compound & space group & system & functional & result \\
\hline
TaSi$_2$ & P6$_2$22, no. 180 & Fe atom occupying a Si lattice site & r2SCAN & Bader charge of Fe 0.04 e; magnetic moment of Fe 2.71 μB; relaxation volume 1.9 Å³; shortest Fe-Si distance 2.54 Å; shortest Fe-Ta distance 2.63 Å \\
Ti2AlN & P63/mmc & Fe migration by the vacancy mechanism, on Al's site, paired with a vacancy of Al & r2SCAN & Bader charge of Fe (in the lowest state) -1.05 e; magnetic moment of Fe (in the lowest state) 2.84 μB; relaxation volume (in the lowest state) -1.3 Å³; shortest Fe-Ti distance (in the lowest state) 2.81 Å; shortest Fe-Al distance (in the lowest state) 2.92 Å \\